Calculated properties

[PBEsol on HSE06 geometries] monoclinic HfO2 (P21/c), Lu on Hf's site next to Sn on Hf's site, charge 0, spin 1/2, about C1 symmetry, nucleus: O with 3 Hf at 2.04 to 2.13 Å, 2.79 Å from the atom with the most spin: isotropic part of the ¹⁷O hyperfine tensor = -1.61 MHz, electron–nuclear dipolar coupling constant T for ¹⁷O (A∥ = A_iso + 2T) = -5.03 MHz, e²qQ/h for ¹⁷O = 0.61 MHz, Voronoi atomic spin population ρ = 0.030 electrons
[PBEsol on HSE06 geometries] monoclinic ZrO₂, vanadium replacing Zr, charge 0, spin 1/2, about C1 symmetry, nucleus: O with 1 V at 1.90 Å and 2 Zr at 2.09 to 2.10 Å, 1.9 Å from the atom with the most spin: isotropic part of the ¹⁷O hyperfine tensor = 3.46 MHz, electron–nuclear dipolar coupling constant T for ¹⁷O (A∥ = A_iso + 2T) = -4.29 MHz, e²qQ/h for ¹⁷O = -1.83 MHz, Voronoi atomic spin population ρ = 0.007 electrons
[PBEsol on HSE06 geometries] α-Al2O3 (R-3c), Ca on Al's site next to Ca on Al's site, charge -1, spin 1/2, about C1 symmetry, nucleus: O with 2 Al at 1.85 to 1.92 Å and 2 Ca at 2.12 to 2.22 Å, with the most spin: isotropic part of the ¹⁷O hyperfine tensor = -44.4 MHz, electron–nuclear dipolar coupling constant T for ¹⁷O (A∥ = A_iso + 2T) = -65.8 MHz, e²qQ/h for ¹⁷O = -6.47 MHz, Voronoi atomic spin population ρ = 0.416 electrons